Relaxed structures from a DFT study of interstitial C at the Si core of the 90° Shockley partial in SiC (F-43m)

They can include metastable forms and reference structures, such as a clean host or a free molecule. Learned potentials proposed many of the starting structures, and made any amorphous part.

The defect in the dipole's cell (C289Si288, charge +2), relaxed in r2SCAN:
577
Lattice="15.0888 -15.1411 0.0158 16.9147 15.1411 -0.0209 0 0 12.3218" pbc="T T T"
Si 19.153 -9.753 0.017
C 8.442 -7.884 0.01
C 19.142 -7.881 0.015
Si 15.608 -7.255 0.007
Si 20.908 -7.258 0.02
Si 10.237 -7.242 0.008
C 15.643 -5.364 0.006
C 20.928 -5.387 0.016
C 10.262 -5.316 0.006
Si 22.7 -4.786 0.027
Si 12.085 -4.712 0.009
Si 17.433 -4.738 0.006
C 22.753 -2.903 0.025
C 27.845 -2.916 0.003
C 12.175 -2.814 0.017
C 17.538 -2.849 0
Si 14.03 -2.197 0.009
C 14.283 -0.313 0.012
C 16.28 2.21 0.002
C 27.271 2.158 -0.001
C 11.06 2.329 0.011
Si 18.086 2.84 -0.005
Si 12.826 2.896 0.01
C 18.155 4.73 0
C 23.551 4.679 0.023
C 12.864 4.759 0.012
Si 19.952 5.349 0.001
Si 25.353 5.325 -0.002
Si 9.348 5.396 0.001
Si 14.632 5.377 0.005
C 9.341 7.243 0.005
C 19.965 7.248 -0.003
C 14.634 7.253 0.006
Si 11.106 7.857 0.024
Si 16.399 7.885 -0.003
Si 21.752 7.876 -0.001
C 11.081 9.716 0.048
C 16.359 9.772 -0.01
C 21.724 9.781 -0.015
Si 12.827 10.357 0.004
Si 10.894 0.488 0.14
Si 23.548 2.752 0.06
Si 24.523 -2.323 0.168
C 25.058 -0.5 0.601
Si 8.691 0.509 1.027
C 26.592 -0.493 1.309
C 13.058 -12.934 1.538
Si 14.818 -12.296 1.54
C 14.741 -10.406 1.544
C 20.049 -10.401 1.549
Si 11.131 -9.803 1.549
Si 16.508 -9.773 1.546
C 11.128 -7.88 1.549
C 16.492 -7.887 1.547
Si 12.93 -7.253 1.547
C 18.292 -5.374 1.548
C 7.539 -5.305 1.538
C 12.963 -5.35 1.549
Si 9.349 -4.655 1.521
Si 14.773 -4.732 1.547
C 20.149 -2.873 1.542
C 3.798 -2.839 1.531
C 14.881 -2.839 1.546
C 9.359 -2.664 1.49
Si 5.559 -2.186 1.514
Si 16.704 -2.206 1.538
Si 11.32 -2.141 1.547
C 22.172 -0.384 1.487
C 5.281 -0.3 1.506
C 16.953 -0.321 1.518
Si 3.462 0.328 1.517
Si 18.774 0.309 1.494
Si 30.177 0.312 1.498
C 3.281 2.215 1.524
C 18.967 2.197 1.527
C 8.471 2.318 1.471
Si 26.271 2.725 1.546
Si 20.801 2.8 1.531
Si 5.014 2.867 1.524
Si 15.435 2.852 1.544
Si 10.213 2.96 1.539
C 15.497 4.736 1.545
C 20.849 4.705 1.539
C 26.245 4.667 1.534
C 10.226 4.8 1.549
Si 6.711 5.38 1.543
Si 17.279 5.365 1.54
C 22.665 7.246 1.542
C 17.288 7.255 1.538
Si 13.75 7.877 1.548
Si 19.066 7.881 1.534
C 13.713 9.751 1.547
C 19.03 9.776 1.526
Si 15.461 10.395 1.531
Si 20.803 10.407 1.521
C 15.371 12.281 1.515
Si 17.107 12.928 1.509
C 16.901 14.82 1.498
C 21.783 -7.902 1.558
Si 18.263 -7.256 1.551
Si 23.548 -7.293 1.559
Si 7.542 -7.245 1.55
C 23.542 -5.448 1.563
Si 20.068 -4.756 1.552
Si 25.291 -4.836 1.626
Si 21.925 -2.274 1.554
Si 26.964 -2.328 1.55
C 11.709 -0.283 1.606
Si 13.503 0.338 1.568
C 13.646 2.224 1.552
Si 22.656 5.321 1.562
Si 11.997 5.39 1.552
C 11.99 7.247 1.56
C 25.263 -2.994 1.713
C 24.387 2.106 1.652
Si 23.922 0.23 1.865
C 8.019 -0.152 2.67
Si 8.402 -2.191 3.034
C 29.281 -0.336 2.997
Si 21.345 0.266 3.018
Si 27.402 0.265 2.954
Si 6.133 0.366 3.014
Si 14.464 12.917 3.047
C 15.727 -12.929 3.076
Si 17.475 -12.292 3.077
C 12.052 -10.419 3.083
C 17.403 -10.41 3.083
Si 13.835 -9.782 3.082
Si 19.157 -9.774 3.085
C 8.441 -7.883 3.091
C 13.823 -7.885 3.085
C 19.137 -7.901 3.088
Si 15.608 -7.257 3.085
Si 20.899 -7.281 3.092
Si 10.231 -7.228 3.085
C 15.644 -5.366 3.086
C 20.905 -5.424 3.091
C 10.246 -5.278 3.078
Si 22.67 -4.847 3.096
Si 6.616 -4.697 3.079
Si 12.081 -4.702 3.087
Si 17.432 -4.737 3.086
C 22.676 -3.022 3.09
C 27.848 -2.902 3.097
C 6.564 -2.753 3.066
C 12.164 -2.804 3.09
C 17.535 -2.849 3.082
Si 2.86 -2.211 3.069
Si 14.039 -2.188 3.086
Si 19.328 -2.225 3.079
C 2.643 -0.319 3.056
C 14.339 -0.307 3.088
C 19.55 -0.337 3.057
Si 0.83 0.321 3.053
Si 16.135 0.325 3.073
Si 10.946 0.428 3.136
C 5.916 2.233 3.062
C 16.296 2.213 3.078
C 21.663 2.154 3.094
C 27.247 2.164 3.058
C 11.03 2.296 3.097
Si 18.098 2.84 3.072
Si 29.034 2.82 3.052
Si 7.641 2.873 3.077
Si 12.821 2.884 3.092
C 7.607 4.745 3.082
C 18.162 4.732 3.077
C 23.548 4.679 3.124
C 12.858 4.753 3.093
Si 25.353 5.323 3.081
Si 9.352 5.405 3.087
Si 14.632 5.374 3.086
Si 19.958 5.35 3.079
C 9.339 7.252 3.09
C 14.633 7.25 3.086
C 19.972 7.254 3.075
Si 11.11 7.853 3.106
Si 16.399 7.884 3.079
Si 21.762 7.883 3.078
C 11.09 9.702 3.13
C 16.358 9.77 3.072
C 21.74 9.803 3.065
Si 12.827 10.361 3.092
Si 18.119 10.401 3.065
C 18.024 12.292 3.052
Si 23.537 2.754 3.181
Si 24.356 -2.348 3.266
C 9.102 -0.011 3.527
C 23.845 -0.515 3.729
C 22.307 -0.504 4.404
C 26.735 -0.38 4.54
C 13.043 -12.937 4.611
Si 14.811 -12.3 4.613
C 14.737 -10.409 4.621
C 20.051 -10.398 4.621
Si 11.149 -9.78 4.624
Si 16.505 -9.776 4.62
C 11.138 -7.865 4.621
C 16.49 -7.89 4.624
C 21.784 -7.894 4.631
Si 18.26 -7.259 4.623
Si 23.55 -7.282 4.646
Si 7.542 -7.244 4.633
Si 12.935 -7.246 4.623
C 18.288 -5.38 4.626
C 23.545 -5.431 4.649
C 7.54 -5.302 4.625
C 12.967 -5.346 4.622
Si 20.061 -4.769 4.626
Si 9.348 -4.651 4.626
Si 14.775 -4.729 4.625
C 20.136 -2.896 4.622
C 3.806 -2.835 4.61
C 14.883 -2.837 4.625
C 9.352 -2.639 4.633
Si 21.908 -2.331 4.612
Si 26.959 -2.271 4.627
Si 5.572 -2.187 4.613
Si 16.703 -2.203 4.623
Si 11.332 -2.126 4.636
C 5.329 -0.299 4.567
C 11.754 -0.266 4.635
C 16.943 -0.318 4.622
Si 3.482 0.331 4.58
Si 13.53 0.344 4.627
Si 18.75 0.314 4.604
Si 30.152 0.31 4.554
C 3.287 2.217 4.597
C 13.661 2.232 4.628
C 18.954 2.203 4.617
Si 20.782 2.816 4.62
Si 26.342 2.805 4.631
Si 5.017 2.869 4.6
Si 15.446 2.856 4.62
Si 10.24 2.981 4.647
C 15.503 4.741 4.624
C 20.842 4.717 4.624
C 26.281 4.712 4.616
C 10.234 4.814 4.629
Si 22.649 5.333 4.645
Si 6.711 5.387 4.611
Si 12.006 5.398 4.636
Si 17.284 5.367 4.619
C 11.994 7.252 4.644
C 17.291 7.257 4.618
C 22.663 7.254 4.625
Si 13.755 7.878 4.628
Si 19.069 7.881 4.615
C 13.718 9.748 4.626
C 19.034 9.778 4.606
Si 15.462 10.399 4.611
Si 20.807 10.408 4.606
C 15.369 12.287 4.593
Si 17.106 12.93 4.587
C 16.89 14.822 4.558
Si 25.301 -4.824 4.685
C 25.278 -2.974 4.738
C 24.561 2.141 4.736
C 8.499 2.325 4.691
Si 24.99 0.258 4.949
Si 8.884 0.58 5.254
Si 21.517 0.257 6.048
C 15.719 -12.928 6.149
Si 17.465 -12.287 6.148
C 10.261 -5.308 6.15
C 2.645 -0.311 6.122
C 19.636 -0.341 6.104
C 29.363 -0.338 6.111
Si 0.818 0.322 6.122
Si 27.568 0.264 6.072
Si 6.022 0.369 6.142
Si 10.99 0.528 6.134
C 21.694 2.155 6.136
Si 29.045 2.831 6.144
C 21.727 9.784 6.149
Si 18.124 10.407 6.146
C 18.029 12.298 6.132
Si 14.469 12.909 6.134
C 12.056 -10.411 6.164
C 17.402 -10.403 6.157
Si 13.837 -9.777 6.163
Si 19.153 -9.752 6.153
C 8.442 -7.882 6.173
C 13.823 -7.88 6.165
C 19.142 -7.88 6.16
Si 15.609 -7.255 6.165
Si 20.908 -7.255 6.167
Si 10.237 -7.238 6.16
C 15.643 -5.363 6.167
C 20.928 -5.385 6.17
Si 22.701 -4.785 6.186
Si 6.592 -4.711 6.166
Si 12.087 -4.709 6.161
Si 17.433 -4.737 6.165
C 22.753 -2.902 6.185
C 27.845 -2.914 6.163
C 6.515 -2.815 6.158
C 12.181 -2.812 6.16
C 17.538 -2.847 6.164
Si 2.868 -2.203 6.151
Si 8.299 -2.151 6.197
Si 14.038 -2.192 6.165
Si 19.339 -2.223 6.155
C 14.31 -0.31 6.174
Si 16.111 0.325 6.162
C 16.288 2.213 6.164
C 27.272 2.159 6.158
C 5.881 2.253 6.154
C 11.107 2.374 6.182
Si 18.091 2.843 6.157
Si 23.548 2.752 6.222
Si 12.859 2.921 6.176
Si 7.579 2.965 6.175
C 18.158 4.733 6.162
C 23.552 4.68 6.185
C 7.582 4.803 6.168
C 12.88 4.779 6.173
Si 25.353 5.326 6.16
Si 9.35 5.404 6.172
Si 14.643 5.388 6.167
Si 19.954 5.351 6.163
C 9.342 7.249 6.172
C 19.967 7.25 6.159
C 14.641 7.261 6.168
Si 11.108 7.861 6.187
Si 16.404 7.89 6.159
Si 21.754 7.878 6.162
C 11.082 9.719 6.211
C 16.363 9.777 6.152
Si 12.828 10.359 6.165
Si 24.523 -2.323 6.329
C 7.758 -0.305 6.367
C 25.058 -0.499 6.762
C 26.592 -0.491 7.47
C 9.405 -2.75 7.649
C 22.173 -0.384 7.65
C 16.899 14.823 7.647
C 13.057 -12.933 7.695
Si 14.816 -12.294 7.695
C 14.742 -10.405 7.701
C 20.03 -10.36 7.693
Si 11.132 -9.803 7.706
Si 16.508 -9.772 7.7
C 11.128 -7.88 7.704
C 16.493 -7.886 7.704
C 21.775 -7.871 7.712
Si 12.929 -7.251 7.706
Si 18.264 -7.255 7.704
Si 23.547 -7.283 7.721
Si 7.542 -7.242 7.715
C 18.293 -5.374 7.705
C 23.543 -5.441 7.725
C 7.546 -5.304 7.702
C 12.961 -5.346 7.707
Si 20.068 -4.755 7.71
Si 9.362 -4.677 7.684
Si 14.772 -4.73 7.708
C 20.149 -2.872 7.702
C 3.81 -2.823 7.702
C 14.875 -2.837 7.71
Si 21.925 -2.273 7.715
Si 26.965 -2.327 7.711
Si 5.578 -2.152 7.705
Si 11.311 -2.15 7.68
Si 16.699 -2.207 7.703
C 5.224 -0.264 7.689
C 11.647 -0.269 7.688
C 16.94 -0.321 7.693
Si 3.425 0.344 7.683
Si 13.472 0.343 7.699
Si 18.768 0.309 7.663
Si 30.176 0.314 7.653
C 3.253 2.231 7.678
C 13.654 2.226 7.712
C 18.965 2.197 7.691
C 8.432 2.333 7.721
Si 26.272 2.725 7.706
Si 20.8 2.801 7.694
Si 4.964 2.922 7.669
Si 10.215 2.929 7.721
Si 15.438 2.852 7.706
C 15.5 4.738 7.707
C 20.849 4.706 7.701
C 26.246 4.666 7.694
C 10.217 4.78 7.715
Si 22.656 5.322 7.724
Si 6.688 5.425 7.691
Si 11.994 5.383 7.714
Si 17.281 5.367 7.702
C 11.988 7.242 7.723
C 22.667 7.248 7.705
C 17.291 7.258 7.7
Si 13.75 7.875 7.709
Si 19.07 7.886 7.697
C 13.713 9.75 7.708
C 19.037 9.783 7.689
Si 15.461 10.396 7.692
Si 20.812 10.42 7.687
C 15.37 12.282 7.675
Si 17.105 12.93 7.669
Si 25.292 -4.833 7.788
C 24.388 2.106 7.813
C 25.263 -2.992 7.875
Si 8.209 0.526 7.933
Si 23.922 0.231 8.027
Si 27.403 0.266 9.115
C 15.712 -12.926 9.237
Si 17.454 -12.28 9.239
C 12.053 -10.418 9.244
C 17.395 -10.401 9.243
Si 13.836 -9.781 9.243
Si 19.145 -9.753 9.246
C 13.823 -7.883 9.245
C 19.133 -7.887 9.248
Si 15.609 -7.257 9.246
Si 10.236 -7.238 9.246
C 15.643 -5.367 9.247
C 10.253 -5.309 9.24
Si 6.646 -4.653 9.242
Si 12.076 -4.702 9.247
Si 17.433 -4.74 9.247
C 17.533 -2.853 9.244
C 6.643 -2.663 9.231
Si 2.851 -2.201 9.23
Si 14.016 -2.192 9.249
Si 19.327 -2.228 9.241
Si 8.599 -2.146 9.229
C 2.599 -0.308 9.213
C 9.165 -0.314 9.214
C 19.548 -0.34 9.22
C 29.283 -0.334 9.156
Si 0.805 0.324 9.211
Si 16.094 0.325 9.24
Si 21.344 0.266 9.18
Si 5.96 0.536 9.22
C 11.024 2.238 9.25
C 16.286 2.21 9.243
C 27.248 2.164 9.218
C 5.812 2.378 9.223
Si 18.092 2.838 9.236
Si 29.035 2.821 9.212
Si 7.553 3.018 9.231
C 18.161 4.732 9.239
C 7.573 4.839 9.236
Si 25.353 5.322 9.242
Si 9.347 5.412 9.249
Si 14.625 5.366 9.246
Si 19.959 5.353 9.241
C 14.629 7.244 9.247
C 19.977 7.261 9.236
Si 16.396 7.881 9.239
Si 21.77 7.896 9.24
C 16.357 9.768 9.233
C 21.759 9.827 9.227
Si 18.118 10.402 9.226
C 18.018 12.292 9.212
Si 14.463 12.917 9.207
C 8.442 -7.888 9.252
Si 20.893 -7.265 9.253
C 20.903 -5.414 9.252
Si 22.67 -4.842 9.258
C 22.676 -3.019 9.251
C 27.848 -2.902 9.258
C 12.149 -2.793 9.251
C 14.256 -0.306 9.258
Si 10.89 0.363 9.259
C 21.662 2.153 9.256
Si 23.537 2.753 9.343
Si 12.805 2.863 9.25
C 12.849 4.737 9.252
C 23.548 4.678 9.285
C 9.341 7.257 9.252
Si 11.11 7.853 9.268
C 11.091 9.702 9.292
Si 12.827 10.361 9.253
Si 24.357 -2.346 9.427
C 23.846 -0.514 9.89
Si 8.182 0.535 10.48
C 22.308 -0.504 10.565
Si 5.571 -2.152 10.75
C 26.737 -0.379 10.701
C 5.197 -0.268 10.728
Si 3.412 0.343 10.748
Si 30.147 0.31 10.719
C 8.425 2.333 10.737
Si 17.1 12.929 10.748
C 16.88 14.823 10.724
C 13.04 -12.936 10.775
Si 14.808 -12.299 10.779
C 14.737 -10.408 10.785
C 20.03 -10.359 10.798
Si 11.15 -9.781 10.788
Si 16.505 -9.774 10.787
C 11.138 -7.868 10.787
C 16.49 -7.889 10.789
C 21.777 -7.869 10.798
Si 18.261 -7.26 10.792
Si 23.548 -7.277 10.808
Si 7.541 -7.244 10.79
Si 12.934 -7.245 10.786
C 18.288 -5.382 10.79
C 23.545 -5.427 10.81
C 7.544 -5.307 10.785
C 12.964 -5.343 10.786
Si 20.062 -4.769 10.792
Si 25.301 -4.823 10.846
Si 9.36 -4.682 10.793
Si 14.773 -4.73 10.787
C 20.137 -2.897 10.785
C 3.806 -2.827 10.763
C 9.4 -2.756 10.81
C 14.873 -2.838 10.786
Si 21.908 -2.33 10.774
Si 26.96 -2.271 10.788
Si 11.297 -2.155 10.819
Si 16.695 -2.208 10.783
C 16.923 -0.321 10.778
Si 13.44 0.343 10.816
Si 18.74 0.312 10.762
C 3.251 2.231 10.765
C 13.638 2.221 10.793
C 18.95 2.201 10.778
Si 15.43 2.848 10.784
Si 20.779 2.814 10.78
Si 26.343 2.805 10.792
Si 4.963 2.923 10.778
Si 10.203 2.913 10.777
C 15.494 4.734 10.785
C 20.841 4.716 10.785
C 26.282 4.71 10.777
C 10.215 4.768 10.783
Si 22.648 5.333 10.805
Si 6.69 5.425 10.783
Si 11.988 5.375 10.794
Si 17.278 5.363 10.78
C 11.986 7.236 10.804
C 17.289 7.254 10.778
C 22.663 7.253 10.785
Si 13.748 7.868 10.789
Si 19.069 7.882 10.776
C 13.714 9.741 10.787
C 19.035 9.779 10.766
Si 15.458 10.395 10.771
Si 20.809 10.417 10.763
C 15.365 12.284 10.754
C 25.278 -2.973 10.899
C 11.585 -0.269 10.862
C 24.562 2.141 10.897
Si 24.991 0.258 11.11
C 7.742 -0.302 12.018
Si 8.292 -2.149 12.244
Si 21.518 0.257 12.206
Si 27.568 0.264 12.236
C 15.716 -12.928 12.32
Si 17.462 -12.287 12.326
C 12.056 -10.412 12.329
C 17.401 -10.403 12.33
Si 13.837 -9.777 12.327
C 13.823 -7.88 12.327
Si 6.589 -4.713 12.318
C 6.509 -2.816 12.302
Si 2.86 -2.205 12.306
Si 19.339 -2.224 12.315
C 2.624 -0.313 12.3
C 19.636 -0.342 12.26
C 29.363 -0.339 12.277
Si 0.808 0.321 12.295
Si 16.097 0.323 12.317
Si 5.999 0.363 12.262
C 21.694 2.154 12.296
C 5.874 2.251 12.29
Si 29.045 2.83 12.308
Si 7.577 2.955 12.293
C 7.58 4.796 12.308
Si 18.12 10.403 12.305
C 18.023 12.294 12.29
Si 14.468 12.908 12.296
